{"formula": "Ir", "sg": "Im-3m", "xc": "DFT-PBEsol", "remark": "doubtful", "total magnetic moment per atom [Bohr magnetons per atom]": 0.4}
{"formula": "cubic vanadium nickel silicide (VNiSi)", "sg": "F-43m, #216", "case": "on the lattice of TaNiSi", "xc": "DFT-PBE", "total magnetic moment per atom [Bohr magnetons per atom]": 0.3}
{"formula": "trigonal silicon ditelluride", "sg": "P-3m1, #164", "xc": "DFT-r2SCAN", "density of states at the Fermi level [states/eV per atom]": 0.416, "mean carrier speed at the Fermi energy [10⁵ m/s]": 5.356}
{"formula": "MnFePtNi5", "sg": "P4/mmm", "case": "-0.5% biaxial strain in the (100) plane", "xc": "DFT-PBEsol", "average DOS within approximately ±0.2 eV of the Fermi level [states/eV per atom]": 0.809, "spin polarization near EF [%]": -27.88, "largest local magnetic moment (spin contribution) [μB]": 3.163, "total energy per atom referenced to zero strain [meV atom⁻¹]": 0.617, "⟨σ∥⟩ (tension positive) [GPa]": -1.451}
{"formula": "GeSi2N4", "sg": "Pm", "case": "at 5 GPa", "xc": "DFT-PBE", "atomic volume [A^3/atom]": 11}
{"formula": "tetragonal potassium lanthanum hafnium oxide (K₂La₂Hf₃O₁₀)", "sg": "I4/mmm, #139", "xc": "CHGNet 0.3.0 (machine-learned potential)", "atomic volume [A^3/atom]": 15}
{"formula": "zinc-blende SiGe", "xc": "Tersoff (force field)", "shear modulus (VRH average) [GPa]": 56.96, "Hill Young's modulus EH [GPa]": 140.1, "energy per atom referenced to the Pmm2 structure [meV atom⁻¹]": 1.53}
{"formula": "AlIn", "sg": "P4/mmm", "case": "+4.5% uniaxial strain along [001], other dimensions held", "xc": "DFT-PBE", "remark": "without LO-TO splitting", "highest-frequency Γ mode without LO–TO splitting [cm^-1]": 175}